Simulation summary

bixbyite In<sub>2</sub>O<sub>3</sub>(111) ALD starting surface with 3.4 bridging hydroxyls (OH) per nm², reaction O-InMe2* + O3 → O-InMe(CH2-OOOH)* (oxidant's insertion; following O-H* + InMe3 → O-InMe2* + CH4; the grafted In is bonded to one O and one OH of the surface), 1.78 nm² supercell
functional: ωB97M-V//r²SCAN+rVV10
remark: not checked against measurements
E<sub>ads</sub> before reaction (negative = bound): -0.84 eV
E<sub>rxn</sub> (product vs. separated reactants): -2.59 eV
energy of reaction from isolated reactants to product, at the best site identified: -2.73 eV

reaction Ti(N(CH3)2)3Cp(g) + 2 SiHCl3(g) → TiSi(s) + SiCl4(g) + 4 C2H4(g) + 3 HCN(g) + 2 H2(g) + 2 HCl(g)
functional: r²SCAN+rVV10//rev-vdW-DF2
remark: this method missed its lab check, putting depositions too far uphill
electronic contribution to the reaction energy: 10.47 eV
ΔG<sub>rxn</sub> (200 °C, each gas at 1 bar): 3.21 eV
ΔG<sub>rxn</sub> (300 °C, each gas at 1 bar): 1.90 eV
ΔG<sub>rxn</sub> (400 °C, each gas at 1 bar): 0.59 eV

a Ga dangling bond (backed by three N) with added H near the interface of SiO2 on the polar faces of Al0.25Ga0.75N, 0.6 Å into the Al0.25Ga0.75N from interface 1, the metal face, (0001), of Al0.25Ga0.75N against SiO2
functional: HSE
remark: one site in one model; a lower structure may be missing; not checked against measurements
binding energy relative to an isolated H atom with the Fermi level at midgap of Al<sub>0.25</sub>Ga<sub>0.75</sub>N (positive = bound): 2.11 eV
binding energy relative to an isolated H atom with the Fermi level at the conduction band minimum of Al<sub>0.25</sub>Ga<sub>0.75</sub>N (positive = bound): 3.33 eV

clean Mo(110), band of the Mo-O stretch of O bonded to C and three Mo (mixed with the skeletal bend at Mo bonded to 10 Mo and O; the lower in wavenumber of 2 such; one mode per cell) at the reacting site before the step OMe* + H* → MeOH (earlier: MeOH dissociates at a bond to H), 1.1 nm² surface cell
functional: GGA-PBEsol
remark: such values missed their lab check in r2SCAN+rVV10
harmonic vibrational frequency: 320 cm^-1

alpha-Al2O3 (R-3c), Ga on Al's site next to La on Al's site, charge +2, spin 1, about C1 symmetry, nucleus: La with 10 O at 2.14 to 3.01 Å, part of the defect, 4.19 Å from the atom with the most spin
functional: DD-PBE0 on HSE06 geometries
remark: the isotropic part lacks core polarization
¹³⁹La isotropic hyperfine coupling constant: 64.2 MHz
anisotropic ¹³⁹La hyperfine coupling constant b (A∥ = a + 2b): 19.0 MHz

antiparallel MgCl<sub>2</sub>/GaS heterobilayer with AbbA CbA stacking (MgCl<sub>2</sub> on top), stacking listed bottom to top, anions in uppercase, layers strained to a common in-plane lattice constant
functional: LDA
remark: not checked against measurements
VB edge position relative to E<sub>vac</sub> on the upper side: -6.238 eV
conduction-band minimum (CBM) measured from the upper-surface vacuum level: -3.868 eV

NbN (P-6m2), Li diffusion by exchange with a vacancy, on the Nb sublattice, in a pair with one Nb vacancy
functional: PBEsol on r²SCAN geometries
remark: not checked against measurements
solute–vacancy binding energy (positive = attractive): 0.50 eV

amorphous InGaZnO4 with 6.9 OH per nm², band of the antisymmetric Zn-O stretch of O bonded to Al and two Zn (one mode per cell) at the reacting site after the step O-AlCl2* + H2O → O-AlCl(OH)* + HCl (earlier: AlCl3 monomer binds at O-H and loses Cl as HCl), 1.2 nm² cell
functional: r²SCAN+rVV10
remark: such values missed their lab check in r2SCAN+rVV10; one small patch, and a learned potential made the glass; noisy force constants; the product may have lower forms
harmonic vibrational frequency: 473 cm^-1
ν̃_harm with H replaced by ²H: 472 cm^-1

protonolysis reaction Sc(OH)Cl<sub>2</sub>(g) + H<sub>2</sub>O(g) → Sc(OH)<sub>2</sub>Cl(g) + HCl(g)
functional: ωB97X-D3(BJ)
reaction entropy ΔS<sub>r</sub> (298 K, 1 bar): 0.3 J/(mol K)
ΔZPVE from reactants to products: -8.6 kJ/mol

GaP, pair made of a Si substitutional on Ga and a Cd substitutional on Ga (SiGa–CdGa), charge state 0
functional: r²SCAN
Bader charge on a single P atom at 4.2 Å from the defect centre: -0.80 e
mean QTAIM charge q(Ga) of 4 atoms 5.1 Å from the centre of the defect: 0.80 e
Bader charge on a single Ga atom at 5.8 Å from the defect centre: 0.80 e

dissociation of adsorbed TaI<sub>5</sub> into adsorbed TaI<sub>4</sub> and adsorbed I on the Al-terminated (110) surface of Al<sub>3</sub>Ta precovered with 5.7 I per nm², supercell area of 1.4 nm²
functional: rev-vdW-DF2
remark: this method missed its lab check on clean surfaces' barriers; the layer rearranges into a higher form than its reference, and a lower one may exist; no saddle was found on the path
maximum energy along the proposed reaction path, relative to the adsorbed reactant: 0.57 eV

cyclo[CH(SiH<sub>3</sub>)CHCHCHCH]* -> (Cp)* + SiH<sub>3</sub>* on Si-terminated Mo<sub>5</sub>Si<sub>3</sub>(110)
functional: harmonic transition-state theory on rev-vdW-DF2
remark: this method missed its lab check on barriers; it probably has a faster way to split
log₁₀ of the forward rate constant k<sub>f</sub> (s⁻¹) at 200 °C: 2.3
log₁₀ of the forward rate constant k<sub>f</sub> (s⁻¹) at 300 °C: 4.4
log₁₀ of the forward rate constant k<sub>f</sub> (s⁻¹) at 400 °C: 5.8
lg(k<sub>rev</sub>/s⁻¹) at 300 °C, site-normalised, unit coverages: 0.7
log10 of the reaction probability per gas-surface collision at 300 °C: -0.2

an extra Ga atom in amorphous W4N, relaxed from the largest voids, mean over sites
functional: r²SCAN
remark: a learned potential made the glass
Bader charge of Ga at rest: -0.05 e
Bader volume of Ga at rest: 12.8 Å3
μ(Ga) at the equilibrium site: 0 μ_B
distance from Ga to its nearest neighbor at rest: 2.32 angstrom

gaseous SiPh(OMe)2, name: dimethoxo(phenyl)silicon
functional: binary-encounter-Bethe (BEB) theory on G0W0 levels//ωB97X-D3(BJ)
remark: not checked against measurements
electron impact energy at maximum σ<sub>ion</sub>: 74 eV

α-BeO, O monovacancy (VO), total magnetization (μB): 0 for q = 0, 1 for q = -1
functional: r²SCAN
remark: one charge is never the lowest (negative U); from an extrapolated curve; such values missed their lab check
structural relaxation energy of the q = -1 state from the atomic positions of the q = 0 state: 1.46 eV
Huang–Rhys S of the final charge state -1 after a vertical transition at the geometry of charge state 0: 17

a 4-atom Pd cluster on Ir(111), unreacted with the surface
functional: GGA-PBEsol
remark: the same calculation in r2SCAN+rVV10 missed its lab check
total energy difference, heaped or upright configuration minus flat-lying configuration: 1.48 eV

the second transition state in the aqueous cleavage of the Mo-O bond of MoO2(OH)-OMoO2OH (a cluster model of MoO3) by H3PO4, 2 further explicit waters, etchant at 1 mol/L, a path on which the metal first binds the new group; at this point: H transfer
functional: B3LYP-D4/C-PCM
molybdenum–oxygen separation along the bond to the leaving group: 2.276 angstrom
absolute value of the imaginary frequency: 254 cm^-1

β-Si<sub>3</sub>N<sub>4</sub> (P6<sub>3</sub>/m), pair made of a H interstitial defect and Si on the N site (H<sub>i</sub>–Si<sub>N</sub>), N site with 3 Si ligands, mean bond length 1.74 Å, net spin moment 1 μB when the charge is -1 and 0 μB when it is -2, metastable geometry at charge -2
functional: HISS + one-dimensional multiphonon theory with HSE06 coupling
remark: one charge is never the lowest (negative U); the pair isn't bound at some charges; depends on where the coupling is taken; such values missed their lab check badly, and real capture can be far faster
direct multiphonon electron capture cross-section at 300 K, charge state -1: 8.2e-18 cm²

amorphous oxide of In and Ga in the atomic ratio 3:1, O atom (neighbours Ga at 1.98 Å (which has 4 O), Ga at 2.08 Å (5 O), In at 2.24 Å (5 O), In at 2.29 Å (5 O); 2.19 Å from the defect) at an O vacancy (charge +2; the missing O was bonded to 2 In and 1 Ga; nearest metals In at 2.3 Å, Ga at 2.3 Å, In at 2.4 Å, Ga at 3.2 Å and In at 3.4 Å)
functional: r²SCAN
remark: such values missed their lab check; a learned potential made the glass; includes a lasting rearrangement of the glass
nuclear quadrupole coupling constant C_Q of ¹⁷O: -2.48 MHz
asymmetry parameter of the nuclear quadrupole interaction: 0.70

Ru(CH2CHCH2)2(cod) adsorbed on Ru(0001) precovered with 7.5 NH per nm², 1.59 nm² cell, cod: 1,5-cyclooctadiene
functional: rev-vdW-DF2
remark: this method missed its lab check on clean surfaces; it may split as it lands; the layer has a lower arrangement that the search missed; it binds differently on the clean surface
ΔE<sub>ads</sub> relative to the clean surface (positive = weaker adsorption): 0.65 eV

surface reaction C5H5* + O* → cyclo[CCHCHCHCH]* + OH* over Pt(111)
functional: optB88-vdW//rev-vdW-DF2
remark: not checked against measurements
Δ<sub>r</sub>E for separately adsorbed species: 0.85 eV

sixfold-coordinated site on GaF<sub>3</sub>(01-12), reaction GaBr* + 2 F* → Ga vacancy + GaF2Br(g) at a top Ga atom (originally bonded to 6 F), 2.01 nm² supercell
functional: rev-vdW-DF2//r²SCAN+rVV10
remark: not checked against measurements
ΔE<sub>des</sub> of the etch product: 3.42 eV

Cl diffusion along the Σ7 (321)[-111] symmetric tilt grain boundary in fcc Cu
functional: RPBE
remark: the same calculation in r2SCAN missed its lab check
excess energy of Cl on a substitutional site over the most favorable Cl configuration there: 0.08 eV
energy of the Cl–vacancy pair on the Cu lattice sites above the Cl ground-state configuration there: 0.00 eV
ΔE of the Cl interstitial or interstitialcy vs. the most stable Cl configuration there: 0.46 eV

C (Fd-3m), B on C's site next to interstitial H, net spin 1 μB at charge -1 and 0 μB at charge -2
functional: r²SCAN
remark: the pair isn't bound at some charges; one charge would lose its carrier to a band
generalized coordinate change ΔQ, charge states -1/-2: 0.29 amu^½ Å
maximum ionic displacement between the -1 and -2 charge states: 0.07 angstrom

transition state for the gas-phase ligand-exchange reaction ReF6 + AlCl3 → ReClF5 + AlCl2F, spin doublet, elementary step 1 of 2
functional: ωB97X-D3(BJ)
absolute value of the imaginary frequency: 95 cm^-1
Σq_Hirshfeld (atoms of reactant 1): 0.24 e
net spin population (α − β) on the first reactant moiety: 0.98

LiF surface with (100) orientation, ligand transfer F* + SiI4 → I* + SiFI3, which hands I to a top Li atom (originally bonded to 5 F), 1.18 nm² supercell
functional: r²SCAN+rVV10
remark: the product has a lower form
ΔZPE of reaction (separated reactants → separated products): 0.04 eV

CoAl(001)/KNbO<sub>3</sub>(001)/CoAl(001) capacitor (P4mm film, Co-terminated electrodes) under short-circuit boundary conditions, 16 cation planes thick, ending in NbO2 below and KO above, CsCl-type CoAl strained to fit the film, abrupt single-domain model, polarized toward the top interface, reached by spontaneous reversal from the opposite polarity
functional: r²SCAN+rVV10
remark: not checked against measurements; sensitive to the k-mesh; carriers spilled into the film in r2SCAN+rVV10, so barriers and fields reflect a pinned band edge, not the interface
electric displacement field at the center of the film: 30.0 μC/cm²

fluorite CaF<sub>2</sub>, Ni interstitial defect (Ni<sub>i</sub>), lowest-energy structure on the migration pathway
functional: r²SCAN
remark: not checked against measurements
V<sub>rel</sub> (q = 0): 22.8 Å3

clean RuO<sub>2</sub>(110), ordered monolayer of the amine C12H27N (R-NH2 → RNH2*, R = dodecyl), packing density 2.55 molecules/nm², 1 per supercell
functional: rev-vdW-DF2
remark: not checked against measurements; r2SCAN+rVV10's magnetism here may be an artefact
work function of the bare surface: 5.69 eV

C in place of O with additional F near the interface of amorphous SiO<sub>2</sub> atop amorphous InGaZnO<sub>4</sub> in model 2, within non-crystalline InGaZnO<sub>4</sub>, 1.9 Å from interface no. 1
functional: HSE
remark: one site in one model; a metastable level; the glass itself may hold the carrier; includes a wider rearrangement of the stack; its depth differs with its charge; this method missed its lab check
ε(+2/+1) − E<sub>VBM</sub>, a-InGaZnO<sub>4</sub>: 1.99 eV

amorphous oxide of In and Ga in the atomic ratio 1:5, O atom (bonded to 1 In and 2 Ga; 3.68 Å from the defect) at an O vacancy (charge +2; the missing O was bonded to 3 Ga; nearest metals Ga at 2.1 Å, Ga at 2.3 Å, Ga at 2.7 Å, Ga at 2.7 Å and Ga at 3.8 Å)
functional: LAK on r²SCAN geometries
remark: such values missed their lab check; a learned potential made the glass
nuclear quadrupole coupling constant C_Q of ¹⁷O: -4.08 MHz

hydrogen interstitial close to the amorphous Al<sub>2</sub>O<sub>3</sub>/amorphous SiO<sub>2</sub> interface, depth of 2.6 Å in amorphous Al<sub>2</sub>O<sub>3</sub> from interface 1, 1 O neighbor(s) in charge state +1, 2 Al neighbor(s) in charge state -1
functional: r²SCAN
remark: one site in one model; shallow levels aren't counted; its depth differs with its charge
stable charge state at the VBM of amorphous Al<sub>2</sub>O<sub>3</sub>: 1 e
stable charge state at the CBM of amorphous Al<sub>2</sub>O<sub>3</sub>: -1 e